{"formula": "4H-SiC(11-20) that is otherwise covered with H", "case": "reaction SiCl4(g) → SiCl3* + Cl* (dissociative adsorption; SiCl3 goes to the C atom and Cl to the Si atom) at two bonded surface atoms (bare Si and bare C), surface supercell of 1.07 nm²", "xc": "r2SCAN+rVV10", "interatomic distance of the newly created Si-C bond in the reaction product [angstrom]": 1.95, "interatomic distance of the newly created Cl-Si bond in the reaction product [angstrom]": 2.09}
{"formula": "F-terminated α-quartz SiO2(0001) (9.7 F/nm²)", "case": "etch step (*O)2SiF2 + CF2(g) → (*O)SiF2-CF2-*O (CF2 inserting into the Si-O back bond), in-plane cell area of 1.44 nm²", "xc": "r2SCAN+rVV10", "interatomic distance between the newly bonded Si and C atoms in the product [angstrom]": 1.90, "interatomic distance between the newly bonded O and C atoms in the product [angstrom]": 1.36}